Calculated properties

When a neutral tellurium vacancy (V_{Te}) (next to 3 Ni and 1 Ti) in TiNi₂Te₃ (P2₁/m) (relative to the pure elements, supercell of 24 atoms) is calculated with HSE (remark: doubtful: it includes the strain energy of another functional's geometry), the energy of formation is 2.38 eV. We ran r2SCAN+rVV10 on a neutral B interstitial in TaV2Mn3 (P4/mmm) (24-atom cell, from the pure elements) and found that its energy of formation is 1.84 eV. When a neutral V vacancy in Nb6VPt (I4/mmm) (32-atom cell, from the pure elements) is calculated with HSE (remark: doubtful: it includes the strain energy of another functional's geometry), the energy of formation is 2.00 eV. We ran GGA-PBEsol on a neutral indium vacancy (V_{In}) (site 1 of 2) in Zr₄AuIn₃ (P4/mmm) (relative to the pure elements, supercell of 32 atoms) and found that its energy of formation is 2.57 eV.